DFT results

unsupported 6-cation-layer (010) slab cleaved from ferroelectric o-HfO2 (Pca21), polar axis: c, biaxial strain: +1.5%, adsorbates: none
functional: one-shot HSE06 on r2SCAN+rVV10 orbitals and geometries
remark: not checked against measurements; it may have no barrier to the lower form; only metastable
surface energy (mean of both faces, relative to the equally strained crystal): 1.85 J/m2
energy relative to the bulk monoclinic (P21/c) phase without strain: 611.6 meV per cation

isolated slab with 5 metal-atom layers built from bulk antipolar Pbca ZrO2 in the (201) orientation, Miller indices referred to a 10.1 × 5.3 × 5.1 Å cell, clean surface
functional: LDA on r2SCAN+rVV10 geometries
remark: not checked against measurements; it may have no barrier to the lower form; only metastable
surface energy (mean of both faces): 1.69 J/m2
energy relative to the bulk monoclinic (P21/c) phase: 820.0 meV per cation
magnitude of the difference between its faces' vacuum levels: 0.24 eV

a free-standing (010) film of 6 cation layers cut from monoclinic (P21/c) Hf0.5Zr0.5O2, Hf and Zr in alternate planes, at +3% biaxial strain, bare
functional: HSE06 on r2SCAN+rVV10 geometries
remark: not checked against measurements
surface energy (mean of both faces, relative to the equally strained crystal): 1.68 J/m2
energy relative to the bulk monoclinic (P21/c) phase without strain: 533.5 meV per cation
energy of the equally strained crystal that it was cut from relative to the bulk monoclinic (P21/c) phase without strain: 41.7 meV per cation
magnitude of the difference between its faces' vacuum levels: 0.09 eV

a free-standing (110) film of 2 cation layers cut from rutile (P42/mnm) TiO2, bare
functional: HSE06 on r2SCAN+rVV10 geometries
remark: not checked against measurements
surface energy (mean of both faces): 0.38 J/m2
magnitude of the difference between its faces' vacuum levels: 0.00 eV